Simulation summary

formula & space group & case & theory & remark & work function [eV] & experiment \\
\hline
(101) AgF₂ surface & #140 & slab thickness = 3.7 Å & vdW-DF-cx & - & 7.02 & - \\
(112̄0) C₄MoTaZr₂ surface & #160 & slab thickness = 4.8 Å & optB88-vdW & - & 3.97 & - \\
(101̄0) AlPtU surface & #189 & slab thickness = 5.9 Å & GGA-PBEsol & - & 3.00 & - \\
Pd2AgZn6 & P-62m & (10-10) surface, 6.4 Å film & HSE06 & - & 4.49 & - \\
(010) Ru₂Si surface & #62 & slab thickness = 8.0 Å & r²SCAN & - & 4.78 & - \\
(110) HfIn₃Sc₂ surface & #123 & slab thickness = 4.5 Å & HSE06 & - & 3.66 & - \\
Fe₁₀Si & - & (100) film, thickness ~10 Å, Co replacing the outermost Fe atoms & GGA-PBEsol & - & 4.37 & - \\
(0001) Mn surface & #194 & slab thickness = 15.9 Å & r²SCAN & - & 5.15 & Mn (I-43m): work function 4.1 eV (photoelectric) \\
Y4AgIn & P4/mmm & (110) surface, 5.0 Å film & HISS & - & 3.11 & - \\
CaY2Au3 & P4/mmm & (101) surface, 10.1 Å film & r2SCAN+SOC & - & 3.41 & - \\
IrSi₂Y₂ & - & (100) film, ≈13-Å-thick layer with the outermost Y substituted by La, indices in the ordered crystal's lattice basis & GGA-PBEsol & - & 2.88 & - \\
(110) CuHfMgNi surface & #216 & slab thickness = 8.8 Å & LDA & - & 3.60 & - \\
(111) SbTi₃ surface & #221 & slab thickness = 4.7 Å & r²SCAN & - & 4.14 & - \\
(100) Cl₅Fr₂OW surface & #107 & slab thickness = 10.7 Å & r2SCAN+rVV10 & - & 4.49 & - \\
Ti6Ni7 & R-3m & (10-11) surface, 4.0 Å film & LDA & - & 4.05 & - \\
(100) CsNaSb surface & #139 & slab thickness = 8.2 Å & GGA-PBEsol & - & 2.68 & - \\
(100) P₂ScTi₂Zr surface & #107 & slab thickness = 5.5 Å & HSE12s & - & 3.56 & - \\
(100) AuBaCoP surface & #129 & slab thickness = 5.7 Å & BEEF-vdW & - & 3.62 & - \\
(100) CaCuGa₂Pt surface & #129 & slab thickness = 8.5 Å & r²SCAN & - & 4.00 & - \\
(112̄0) MgSrZn₂ surface & #166 & slab thickness = 9.2 Å & HSE06 & - & 3.41 & - \\
(110) LiRhSnZr surface & #216 & slab thickness = 6.8 Å & r²SCAN & - & 3.19 & - \\
(112̄0) Al₂HfSc₄ surface & #166 & slab thickness = 9.6 Å & r²SCAN & - & 3.61 & - \\
(100) Ag₂CaGeSi surface & #107 & slab thickness = 4.3 Å & LDA & - & 3.95 & - \\
(112̄0) Co₂Hf₃NiSi₃ surface & #156 & slab thickness = 7.9 Å & HSE06 & - & 3.83 & - \\
Pt₂Ti & - & (010) film, thickness ~8 Å, Ag replacing the outermost Pt atoms & LDA & doubtful & 4.52 & - \\
Ag₂AlMn₂S₆ & - & (010) film, around 10 Å in thickness, indices relative to the ordered structure's axes & WC & - & 5.39 & - \\
SY & - & (001) film, ≈11-Å-thick layer & HSE12s & doubtful: this k-mesh is coarse for a metal & 2.06 & - \\
(100) Mn₂NPY surface & #63 & slab thickness = 3.6 Å & r2SCAN+rVV10 & - & 3.85 & - \\
(112̄0) Cu₂P₂U surface & #164 & slab thickness = 5.8 Å & PBEsol+D3(BJ)-ATM & - & 3.76 & - \\
NiAu & - & (001) film, about 14 Å thick, with Pd for the outermost Au & MS0 & - & 4.65 & - \\
ScTi3 & Pmmn & (001) surface, 10.4 Å film & GAM & - & 3.26 & - \\
Ge₃Rh₅ & - & (100) film, thickness ~14 Å, Pt replacing the outermost Rh atoms & GGA-PBEsol & - & 4.86 & - \\